Calculations on DB_As (back bonds to two Ga and one In) near the interface of Al2O3 with (110)-oriented In0.5Ga0.5As (1.1 Å into the In0.5Ga0.5As from interface 2, the lower (110) face of In0.5Ga0.5As against Al2O3, total charge 0, reaction: As-H → bare As + H in a nearby bond) with RPBE + transition-state theory with a kT/h prefactor (remark: one path at one site in one model; not checked against measurements) yield a log10 kf (kf in s⁻¹, ZPE-corrected) at 125 °C of 4.7 and a log10 kf (kf in s⁻¹, ZPE-corrected) at 400 °C of 8.3. Calculations on an added F atom (bonded to 1 Si at 1.68 Å and 1 Ga at 2.12 Å with an angle of 118°; 1.0 Å into the amorphous SiO2 from the interface at the Ga face (0001) of GaN) at an O vacancy with added F (charge +1; 1.0 Å into the amorphous SiO2 from the interface at the Ga face (0001) of GaN) in a stack of SiO2 on the polar planes of GaN with r²SCAN ΔSCF on HSE06 geometries (remark: atoms' shifts narrowly missed their lab check; one small model of the interface) yield a F 1s BE referenced to the GaN VBM (calibrated to a single experimental peak) of 685.75 eV.